## W on Ga's site near the interface of amorphous Al2O3 on amorphous InGa3Zn2O8, 0.6 Å into the amorphous InGa3Zn2O8 from interface 1, at a site bonded to 4 O
HISS results
remark: one site in one model; shallow levels aren't counted; includes a wider rearrangement of the stack; a lower state of another sort isn't counted
thermodynamically stable charge state for all Fermi levels in the gap of amorphous InGa3Zn2O8: 3 e